r2SCAN+rVV10 predicts that a surface Ta atom (bonded to H and 10 Ta; level with the adsorbate-free surface's top heavy atom; one of 2 alike) beside the adsorbed product of the step NH2* → NH* + H* (earlier: NH2 is adsorbed alone) on adsorbate-free Ta(110) (coverage 0.81 per nm²) (remark: the product may have lower forms) has a bond length Ta-H of 2.02 Å, a shortest bond length Ta-Ta of 2.77 Å and a longest bond length Ta-Ta of 3.34 Å.